Crystal & Space group & Case & Method & Remark & Result \\
\hline
solid Al2(C12H22N2Si2)(Me)4 (C12H22N2Si2 has SMILES C[Si](C)(C)[N-]c1ccccc1[N-][Si](C)(C)C) & - & molecular solid, P2/c, 2 f.u. per primitive cell & PBE0-D4//rev-vdW-DF2 & the same calculation in rev-vdW-DF2 missed its lab check on differences between like compounds & sublimation energy excluding zero-point and thermal contributions 104.1 kJ/mol; sublimation enthalpy at 298 K from the static energy with a −2RT correction 99.2 kJ/mol; ΔE$_{disp}$ (D4 part of the static sublimation energy) 123.6 kJ/mol \\
reaction Ni(acac)2* → Ni(acac)* + acac* on Al/Ni-terminated NiAl(110) precovered with 2.4 CH3 per nm² & - & 1.64 nm² cell, acac: acetylacetonate & optB88-vdW//rev-vdW-DF2 & the same calculation in rev-vdW-DF2 missed its lab check on clean surfaces' barriers; any barrier to entering the layer is left out; only an estimate, as no saddle converged & E$_a$,app (from the gas-phase reactant) -1.37 eV \\
InGaZnO$_4$ (amorphous) & - & O atom (bonded to 2 In, 1 Ga and 1 Zn; 3.57 Å from the defect) at an O vacancy (charge 0; the missing O was bonded to 3 In and 1 Ga; nearest metals In at 1.8 Å, In at 2.0 Å, In at 2.2 Å, Ga at 2.4 Å and Ga at 3.3 Å) & HSE06 on r2SCAN geometries & such values missed their lab check; a learned potential made the glass & nuclear quadrupole coupling constant C_Q of ¹⁷O -3.33 MHz \\
isolated neutral Ba–Ba atom pair & - & lowest-energy state found, ratio of the interatomic potential to the unscreened nuclear repulsion & scalar-relativistic r2SCAN & not checked against measurements & ratio of the interatomic potential to the unscreened nuclear Coulomb repulsion at 0.35 Å 0.0846; ratio of the interatomic potential to the unscreened nuclear Coulomb repulsion at 0.4 Å 0.0667; ratio of the interatomic potential to the unscreened nuclear Coulomb repulsion at 0.45 Å 0.0536; ratio of the interatomic potential to the unscreened nuclear Coulomb repulsion at 0.5 Å 0.0425; ratio of the interatomic potential to the unscreened nuclear Coulomb repulsion at 0.6 Å 0.0279; ratio of the interatomic potential to the unscreened nuclear Coulomb repulsion at 0.7 Å 0.0198 \\
OSG (SiCOH) with two methyl groups per three Si atoms (modeled as Si$_{27}$C$_{18}$O$_{45}$H$_{54}$) & - & reaction Si-CH3 + HF → Si-F + CH4 of one molecule with one Si-CH3 bond, attack on Si bonded to 3 O and 1 C, cleaving one 1.84 Å bond to C that carries 3 H and 1 Si, at 107°, 112° and 113° to that bond, site chosen for low product energy & r2SCAN+rVV10 & this method missed its lab check on reaction energies; the glass is a bond-switching model & reaction energy (relative to the gas-phase molecule and pristine glass, by-product in the gas phase, negative if exothermic) -1.73 eV \\
aqueous cleavage of the Si-O bond of Si(OH)-O at a corner of the cube Si8O12, whose other corners bear H (a cluster model of SiO2) by F⁻ & - & 3 additional explicit H₂O, etchant at 1 mol L⁻¹, associative reaction path & ωB97M-V/SMD//B3LYP-D4 & this method missed its lab check; B3LYP-D4 and ωB97M-V disagree, so the saddle may be misplaced & gas-phase electronic contribution to the activation free energy at 25 °C 289.7 kJ/mol; continuum solvation contribution to ΔG‡ at 25 °C -155.7 kJ/mol; ΔZPE‡ at 25 °C -7.6 kJ/mol; thermal enthalpy contribution to ΔG‡ at 25 °C 2.0 kJ/mol; entropic barrier −TΔS‡ at 25 °C -6.2 kJ/mol \\
single W-for-Si substitution in the terminating Si plane of IrSi(011) & - & crystal axes b, a, c in order of increasing length & r2SCAN+rVV10 on rescaled rev-vdW-DF2 geometries & the same calculation in rev-vdW-DF2 missed its lab check on pure metals & reaction energy ΔE for host + W(s) → W-substituted host + Si(s) 3.21 eV \\
oxygen vacancy (V_O) close to the interface between amorphous ZrO$_2$ and amorphous Al$_2$O$_3$ & - & d = 4.2 Å from interface 1 into a-ZrO$_2$, local coordination 3 × Zr & HSE06 & one site in one model; the glass itself may hold the carrier; this method missed its lab check & ε(0/-1) − E$_{VBM}$, a-Al$_2$O$_3$ 4.75 eV; thermodynamic transition level (0/-1), energy below the conduction band minimum of amorphous Al$_2$O$_3$ 0.69 eV; ε(-1/-2) − E$_{VBM}$, a-ZrO$_2$ 4.80 eV; thermodynamic transition level (-1/-2), energy below the conduction band minimum of amorphous ZrO$_2$ 0.27 eV; ε(-1/-2) − E$_{VBM}$, a-Al$_2$O$_3$ 4.83 eV; thermodynamic transition level (-1/-2), energy below the conduction band minimum of amorphous Al$_2$O$_3$ 0.61 eV \\
zinc-blende AlP & - & C at the P position & DD-RSH-CAM + a hydrogenic model with r2SCAN's band mass & this method missed its lab check & acceptor level (0/-) above E$_v$ 0.14 eV; acceptor level (0/-) below E$_c$ 2.35 eV \\
Si dangling bond backed by two C and one N near the nitrided SiO$_2$/4H-SiC(11-20) interface & - & 0.6 Å into the 4H-SiC from interface 1, total charge +1, reaction: Si-H + H on an anion → bare Si + H2 & HISS & one path at one site in one model; the same calculation in HSE06 missed its lab check & barrier for the forward reaction 2.32 eV; reverse energy barrier 0.49 eV; reaction energy, ΔE 1.82 eV \\
the gas-phase dissociative electron attachment e⁻ + SnH2(OMe) → SnH2⁻ + OCH3 & - & - & B2GP-PLYP-D3(BJ)//ωB97X-D3(BJ) & not checked against measurements & minimum energy thermochemically required for the reaction at 0 K 1.08 eV \\
gas-phase dissociation SiCl3(OiPr) → SiCl3 + OiPr & - & - & B2GP-PLYP-D3(BJ)//ωB97X-D3(BJ) & not checked against measurements & bond dissociation energy at 0 K 5.13 eV \\
amorphous indium gallium zinc oxide with an atomic ratio of In:Ga:Zn = 1:1:2 & - & O atom (neighbours Ga at 1.84 Å (which has 4 O), Ga at 1.88 Å (4 O), Zn at 2.06 Å (4 O), Zn at 2.44 Å (4 O)), non-defective cell, melt-quench realization 5 & HSE06 ΔSCF on r2SCAN geometries & not checked against measurements; a learned potential made the glass & O 1s XPS binding energy shift vs. the mean over O atoms in the defect-free film 0.84 eV \\
iPrOH adsorbed on bare Ti(0001) & - & non-dissociative adsorption, θ = 0.84 nm⁻² & r2SCAN+rVV10 & this method missed its lab check; the slab's magnetism is unchecked; the slab's magnetism is probably much exaggerated; at best metastable, as a reacted form is lower in r2SCAN+rVV10 & E$_{ads}$ (negative for stable adsorption) -1.03 eV \\
amorphous HfO$_2$ surface with an OH density of 6.7 nm⁻² & - & MoCl5 adsorbed, slab cell with a surface area of 1.19 nm² & rev-vdW-DF2//r2SCAN+rVV10 & not checked against measurements; includes a rearrangement of the surface; one patch of a glass that a learned potential made & molecular ΔE$_{ads}$ (negative for binding) -2.46 eV \\
bixbyite In$_2$O$_3$ & - & Ga at the In position, charge +1, spin 1/2, on the In site with 6 O at a mean 2.18 Å, about C1 symmetry, nucleus: In with 6 O at 2.12 to 2.23 Å, 2.23 Å from the atom with the most spin & HSE06 & the isotropic part lacks core polarization & smallest-magnitude principal value of the ¹¹⁵In hyperfine tensor -165 MHz; principal ¹¹⁵In hyperfine coupling constant of intermediate magnitude -168 MHz; ¹¹⁵In hyperfine A-tensor eigenvalue with the largest absolute value -180 MHz \\
O in place of one Si atom 2.5 Å below the Si-terminated tetragonal WSi2(112) surface & - & - & r2SCAN+rVV10 on rescaled rev-vdW-DF2 geometries & the same calculation in rev-vdW-DF2 missed its lab check on pure metals; metastable, as a structure with a displaced host atom lies over 1 eV lower & ΔE for host + H$_2$O(g) → host with O replacing one Si + H$_2$(g) + Si(s) 3.34 eV; ΔE$_{seg}$ (this site minus the equivalent site at 4.4 Å depth) -0.21 eV \\
Ru2Si & Pnma & Cl on Ru's site, the 4c Ru site whose nearest neighbor is Si at 2.45 Å & RPBE + defect scattering theory & not checked against measurements & orientationally averaged specific residual resistivity (dilute limit) 44.9 μΩ cm per at.% \\
the gas-phase ion-pair formation e⁻ + AlMe2(PH3) → AlMe2⁻ + PH3⁺ + e⁻ & - & - & CCSD(T)//ωB97X-D3(BJ) & not checked against measurements & minimum energy thermochemically required for the reaction at 0 K 9.22 eV \\
Rh & Fm-3m & Mo on Rh's site at the 1/2⟨110⟩ edge dislocation, Burgers vector 1/2⟨110⟩, line along ⟨112⟩, glide plane (111), one defect per 9.3 Å of line & PBEsol & - & nearest-neighbor distance of Mo at the dislocation core 2.61 Å; net charge of Mo at the dislocation core from Löwdin population analysis 0.27 e; separation between the most favourable binding site and the centre of the dislocation core 4.3 Å; Voronoi excess volume of its most favourable core site before segregation 4.8 % \\
gas-phase reaction Ga(iPr)3 + H2O → Ga(iPr)2(OH) + C3H8 & - & - & r2SCAN-D4//PBE0-D3(BJ) & not checked against measurements; the barrier from the reactants' complex may be much higher & enthalpy of activation, ΔH‡, at T = 298 K for a single step, with separated reactants as the zero of enthalpy 18.6 kJ/mol \\
clean (0001) facet of Ru & - & reaction HfCp(NMe2)3 → C11H22HfN3* + H* (by C-H scission; HfCp(NMe2)3 = (cyclopentadienyl)tris(dimethylamido)hafnium) at a full inhibitor layer of HCOOH (bound by HCOOH → CHO2* + ½ H2; 7.6 per nm²), less one molecule per cell,, slab cell with a surface area of 1.57 nm² & optB88-vdW//r2SCAN+rVV10 & not checked against measurements; a product has no bond to the surface, and might desorb; the inhibitors move aside, over an unknown barrier & reaction energy with the products still adsorbed, referenced to the separated reactants -0.29 eV \\
slab model of the orthorhombic Pbcn ZrO$_2$ (001) surface (free-standing, 4 cation layers) & - & bare slab, Miller indices for a 5.0 × 5.6 × 5.2 Å cell & LDA on r2SCAN+rVV10 geometries & not checked against measurements; the Pbcn crystal isn't quite a minimum; the film left that phase as it relaxed, and what it became depends on the search & slab energy in excess of the bulk crystal divided by the total area of both surfaces 1.579 J m-2; relative energy ΔE referenced to monoclinic P21/c bulk 893.9 meV per cation; absolute difference in E$_{vac}$ between the top and bottom surfaces 0.00 eV \\
cubic diamond (C) & - & substitutional Ni, total magnetic moment 3 μB for q = -1 and 2 μB for q = -2 & HISS & such values missed their lab check & vertical emission energy for radiative electron capture at charge state -1 0.80 eV; E$_{abs}$ for electron photoemission to the conduction band from q = -2 (vertical) 1.20 eV; classical (Franck-Condon) emission energy for radiative hole capture at charge -2 4.82 eV; Franck-Condon photoionization energy for hole release from charge -1 5.22 eV \\
acid hydrolysis of the Si–N bond in the silicon nitride cluster model Si(NH$_2$)$_3$-NHSi(NH$_2$)$_3$ by H$_3$O⁺ in aqueous solution & - & extra explicit H2O: 3, etchant: 1 M, path: second alternative to the lowest found, mechanism: associative & ωB97M-V/SMD//B3LYP-D4 & this method missed its lab check; ωB97M-V's Si-N barriers are far below those from measured etch rates & Gibbs free energy barrier at 25 °C (largest rise from the reactants or any preceding minimum) 71.7 kJ/mol \\
vacancy-compensated Ca-doped Pca2₁ ZrO$_2$, Ca on 3.12% of cation sites and vacancies on 1.56% of O sites & - & fully relaxed, one Zr$_{31}$CaO$_{63}$ SQS, uniform shift-across (SA) switching path through Pbcm, O passing through the cation planes & PBEsol & not checked against measurements & switching barrier E$_b$ 135.8 meV per formula unit; ΔE(reversed − initial), same dopant site occupancy -0.1 meV per formula unit; half the switched polarization along c 65.2 μC/cm² \\
a shorted capacitor of wurtzite Al0.67Sc0.33N (0001) between Ta-ended TaN(111) electrodes & - & 8 cation planes thick, ordered alloy with zigzag chains of the rarer cation, rock-salt TaN strained to fit the film, abrupt single-domain model & PBEsol in Quantum ESPRESSO on r2SCAN+rVV10 geometries & not checked against measurements; the electrode is strained by up to 5.4%; a band edge is near the Fermi level in r2SCAN+rVV10, so carriers may spill into the film & out-of-plane internal field E$_{int}$ in the film (positive if parallel to the polarization) -3.8 MV/cm \\
clean (110) facet of W & - & SiH2I2 adsorbed on a full inhibitor layer of (dimethylamino)trimethylsilane (bound by SiMe3(NMe2) → SiC5H14N* + ½ H2; 2.0 per nm²), cell footprint 1.48 nm², gas pressure set to 10 Pa & transition-state theory on optB88-vdW//r2SCAN+rVV10 & not checked against measurements; with estimated vibrations & base-10 logarithm of the equilibrium fractional coverage of the intact adsorbate at 400 °C, without reactions -9.7 \\
Ni$_2$Al$_3$ & No. 164 & Ni-site vacancy & RPBE + transition-state theory with r2SCAN vibrations & the same calculation in r2SCAN missed its lab check on diffusion in compounds & log10 D$_{defect}$ (cm²/s) at 300 °C, in-plane (⊥ c) -21.2 \\
[Ru(C$_3$H$_2$O$_4$)(H$_2$O)$_4$](aq) & - & octahedral, singlet, ligand bound by 2 carboxyl O; ligand, in any protonation state: malonate & B3LYP-D4/C-PCM with 12 explicit outer waters & - & mean coordination bond length ⟨Ru–O(carboxyl)⟩ 2.080 Å; average Ru–O distance to the coordinated water molecules 2.163 Å; H-bond count with outer waters (solute as donor) 8; number of hydrogen bonds donated to the solute by outer-shell water molecules 8 \\
clean GaAs(110) surface & - & recoil ejection of As from the surface, kick 25° from the outward normal at a random open azimuth to the As atom, which has 3 As-Ga bonds to the surface and is outermost, 1.35 nm² cell at 0 K & r2SCAN molecular dynamics & not checked against measurements & energy threshold for recoil-induced ejection (E$_{thr}$) 8.78 eV; ratio of the threshold recoil energy T$_{th}$ to the fixed-atom removal energy E$_{rem}$ 1.53 \\
aqueous TiF$_3$-OTi(OH)$_3$ + HF reaction (Ti–O cleavage, TiO$_2$ cluster model) & - & 3 additional explicit H₂O, etchant at 1 mol L⁻¹, path starting with binding of the new group at the metal center & PBE0-D3(BJ)/SMD//B3LYP-D4 & this method missed its lab check; rough, as its top isn't a saddle; the metal has fewer neighbors than in many solids, so may react far more easily than its film; the metal may hold too few waters; ωB97M-V's barriers on metals are below measured ones; forms with a further bridge, which can be much lower, were left out & Gibbs free energy barrier at 25 °C (largest rise from the reactants or any preceding minimum) 47.5 kJ/mol; log10 of the Eyring rate constant per bond (s⁻¹) at 25 °C and 1 M etchant 4.5 \\